r²SCAN gives orthorhombic Y-Sc-Au compound YScAu$_6$ in Pmm2 an electrons per atom (filled shells, Y 4d) of 2.3, a band centre from the Fermi level (filled shells, Y 4d) of -3.23 eV, an electrons per atom (filled shells, Sc 3d) of 1.9, a band centre from the Fermi level (filled shells, Sc 3d) of -2.66 eV, an electrons per atom (filled shells, Au 5d) of 9.7 and a band centre from the Fermi level (filled shells, Au 5d) of -4.68 eV. r²SCAN gives tetragonal Ti-Au compound Ti$_2$Au$_3$ in P4/nmm an electrons per atom (filled shells, Ti 3d) of 2.9, a band centre from the Fermi level (filled shells, Ti 3d) of -1.82 eV, an electrons per atom (filled shells, Au 5d) of 9.6 and a band centre from the Fermi level (filled shells, Au 5d) of -5.21 eV. r2SCAN+rVV10 gives Cu2ScSb2O4Se2 in I4/mmm an electrons per atom (filled shells, Cu 3d) of 9.7, a band centre from the Fermi level (filled shells, Cu 3d) of -2.71 eV, an electrons per atom (filled shells, Sc 3d) of 1.1, a band centre from the Fermi level (filled shells, Sc 3d) of -5.16 eV, an electrons per atom (filled shells, Sb 5s) of 1.6 and a band centre from the Fermi level (filled shells, Sb 5s) of -7.89 eV. r²SCAN gives Hf2Fe3Ga4 in Fmmm an electrons per atom (filled shells, Hf 5d) of 3.1, a band centre from the Fermi level (filled shells, Hf 5d) of -2.42 eV, an electrons per atom (filled shells, Fe 3d) of 6.8, a band centre from the Fermi level (filled shells, Fe 3d) of -2.55 eV, an electrons per atom (filled shells, Ga 4s) of 1.1 and a band centre from the Fermi level (filled shells, Ga 4s) of -6.83 eV. r²SCAN predicts that tetragonal copper gallium silicide Cu$_7$GaSi$_2$ in I4/mmm has an electrons per atom (filled shells, Cu 3d) of 9.7, a band centre from the Fermi level (filled shells, Cu 3d) of -3.59 eV, an electrons per atom (filled shells, Ga 4s) of 1.4, a band centre from the Fermi level (filled shells, Ga 4s) of -7.13 eV, an electrons per atom (filled shells, Ga 4p) of 2.8 and a band centre from the Fermi level (filled shells, Ga 4p) of -3.82 eV. r²SCAN gives hexagonal Sr-La-Pd-In compound SrLaPd$_4$In$_2$ in P-6m2 an electrons per atom (filled shells, In 5s) of 1.3, a band centre from the Fermi level (filled shells, In 5s) of -5.90 eV, an electrons per atom (filled shells, In 5p) of 2.1 and a band centre from the Fermi level (filled shells, In 5p) of -2.56 eV. r2SCAN+rVV10 gives orthorhombic rubidium beryllium chromium telluride RbBeCrTe$_3$ in Cmcm an electrons per atom (filled shells, Te 5p) of 4.5 and a band centre from the Fermi level (filled shells, Te 5p) of -2.54 eV. r²SCAN predicts that tetragonal Pt-Ag-Zn compound Pt$_{15}$AgZn$_4$ in P4/mmm has an electrons per atom (filled shells, Pt 5d) of 9.0, a band centre from the Fermi level (filled shells, Pt 5d) of -3.31 eV, an electrons per atom (filled shells, Ag 4d) of 9.8, a band centre from the Fermi level (filled shells, Ag 4d) of -4.64 eV, an electrons per atom (filled shells, Zn 3d) of 10 and a band centre from the Fermi level (filled shells, Zn 3d) of -7.18 eV. r2SCAN+rVV10 predicts that rhombohedral sodium lead indium bromide Na$_3$PbIn$_3$Br$_8$ in R-3m has an electrons per atom (filled shells, Br 4p) of 5.5 and a band centre from the valence band top (filled shells, Br 4p) of -2.34 eV. r²SCAN gives HfZrCSe in P-6m2 an electrons per atom (filled shells, Hf 5d) of 2.9, an electrons per atom (filled shells, Zr 4d) of 3.0, a band centre from the Fermi level (filled shells, Zr 4d) of -3.47 eV, an electrons per atom (filled shells, C 2p) of 3.3, a band centre from the Fermi level (filled shells, C 2p) of -3.79 eV and an electrons per atom (filled shells, Se 4p) of 4.5. r2SCAN+rVV10 predicts that orthorhombic yttrium scandium zirconium antimonide Y$_2$ScZrSb$_2$ in Immm has an electrons per atom (filled shells, Y 4d) of 2.2, a band centre from the Fermi level (filled shells, Y 4d) of -1.84 eV, an electrons per atom (filled shells, Sc 3d) of 1.9, a band centre from the Fermi level (filled shells, Sc 3d) of -1.53 eV, an electrons per atom (filled shells, Zr 4d) of 3.2 and a band centre from the Fermi level (filled shells, Zr 4d) of -1.53 eV. r²SCAN gives tetragonal Ba-Sn compound Ba$_3$Sn$_4$ in P4$_2$/mnm an electrons per atom (filled shells, Ba 5p) of 6.0, a band centre from the valence band top (filled shells, Ba 5p) of -14.07 eV, an electrons per atom (filled shells, Sn 5s) of 1.6, a band centre from the valence band top (filled shells, Sn 5s) of -6.99 eV, an electrons per atom (filled shells, Sn 5p) of 3.3 and a band centre from the valence band top (filled shells, Sn 5p) of -1.94 eV. r2SCAN+rVV10 gives monoclinic HgN$_2$I$_2$ in C2/m an electrons per atom (filled shells, Hg 5d) of 10, a band centre from the valence band top (filled shells, Hg 5d) of -6.19 eV, an electrons per atom (filled shells, N 2p) of 3.0, a band centre from the valence band top (filled shells, N 2p) of -5.64 eV, an electrons per atom (filled shells, I 5p) of 5.4 and a band centre from the valence band top (filled shells, I 5p) of -1.62 eV. r²SCAN predicts that La5Mg4Zn in P4/mmm has an electrons per atom (filled shells, La 5d) of 2.7, a band centre from the Fermi level (filled shells, La 5d) of -1.15 eV, an electrons per atom (filled shells, La 4f) of 0.1, a band centre from the Fermi level (filled shells, La 4f) of -0.67 eV, an electrons per atom (filled shells, Zn 3d) of 9.9 and a band centre from the Fermi level (filled shells, Zn 3d) of -7.09 eV. r²SCAN predicts that tetragonal titanium nickel germanide TiNiGe$_2$ in P4/nmm has an electrons per atom (filled shells, Ge 4p) of 2.9 and a band centre from the Fermi level (filled shells, Ge 4p) of -3.73 eV. r2SCAN+rVV10 gives C10H10O7 in P-1 an electrons per atom (filled shells, C 2p) of 2.6, a band centre from the valence band top (filled shells, C 2p) of -4.48 eV, an electrons per atom (filled shells, H 1s) of 0.6, a band centre from the valence band top (filled shells, H 1s) of -5.79 eV, an electrons per atom (filled shells, O 2p) of 4.7 and a band centre from the valence band top (filled shells, O 2p) of -3.31 eV. r2SCAN+rVV10 predicts that monoclinic TlCdBr$_2$F in P2$_1$/m has an electrons per atom (filled shells, Br 4p) of 5.5, a band centre from the valence band top (filled shells, Br 4p) of -1.56 eV, an electrons per atom (filled shells, F 2p) of 5.7 and a band centre from the valence band top (filled shells, F 2p) of -2.89 eV. r2SCAN+U predicts that BaSr3Cu8(BO3)8 in P222 has an electrons per atom (filled shells, Ba 5p) of 5.9, a band centre from the valence band top (filled shells, Ba 5p) of -10.92 eV, an electrons per atom (filled shells, Cu 3d) of 9.2, a band centre from the valence band top (filled shells, Cu 3d) of -3.58 eV, an electrons per atom (filled shells, B 2p) of 1.0 and a band centre from the valence band top (filled shells, B 2p) of -4.94 eV. r²SCAN gives LaPt2Zn9 in I41/amd an electrons per atom (filled shells, La 5d) of 3.0, a band centre from the Fermi level (filled shells, La 5d) of -2.33 eV, an electrons per atom (filled shells, La 4f) of 0.2, a band centre from the Fermi level (filled shells, La 4f) of -1.49 eV, an electrons per atom (filled shells, Pt 5d) of 9.3 and a band centre from the Fermi level (filled shells, Pt 5d) of -3.51 eV. r2SCAN+U predicts that Ba3FeRu2O9 in P63mc has an electrons per atom (filled shells, O 2p) of 5.1 and a band centre from the Fermi level (filled shells, O 2p) of -3.59 eV. r²SCAN predicts that orthorhombic Ti-Ir-Ga compound TiIr$_3$Ga$_2$ in Cmmm has an electrons per atom (filled shells, Ti 3d) of 2.8, a band centre from the Fermi level (filled shells, Ti 3d) of -3.68 eV, an electrons per atom (filled shells, Ir 5d) of 8.0, a band centre from the Fermi level (filled shells, Ir 5d) of -3.82 eV, an electrons per atom (filled shells, Ga 4s) of 1.1 and a band centre from the Fermi level (filled shells, Ga 4s) of -8.71 eV. r2SCAN+rVV10 predicts that CaPb3Br8 in R-3m has an electrons per atom (filled shells, Pb 6s) of 2.0, a band centre from the valence band top (filled shells, Pb 6s) of -6.33 eV, an electrons per atom (filled shells, Pb 6p) of 1.4, an electrons per atom (filled shells, Br 4p) of 5.5 and a band centre from the valence band top (filled shells, Br 4p) of -1.65 eV. r²SCAN predicts that Re2N in P63/mmc has an electrons per atom (filled shells, Re 5d) of 5.6, a band centre from the Fermi level (filled shells, Re 5d) of -4.46 eV, an electrons per atom (filled shells, N 2p) of 4.1 and a band centre from the Fermi level (filled shells, N 2p) of -7.13 eV. r²SCAN gives monoclinic YMgB$_5$O$_{10}$ in P2$_1$/c an electrons per atom (filled shells, Y 4d) of 1.1, a band centre from the valence band top (filled shells, Y 4d) of -2.82 eV, an electrons per atom (filled shells, B 2p) of 1.1, a band centre from the valence band top (filled shells, B 2p) of -5.11 eV, an electrons per atom (filled shells, O 2p) of 5.0 and a band centre from the valence band top (filled shells, O 2p) of -2.93 eV.